Within DD-RSH-CAM, the aluminum interstitial in hafnium oxide [Pca2_1, #29] is found to have an Al–O nearest-neighbour bond length for charge -3 of 1.83 Å.
Within DD-RSH-CAM, Al on La's site in cubic La2O3 [Ia-3] (on the 24d site with 6 O neighbours at a mean 2.45 Å) (remark: this charge state isn't settled) is found to have an Al–O nearest-neighbour bond length for charge +4 of 1.75 Å and a magnitude of the Al displacement from its lattice site for defect charge +4 of 0.92 Å.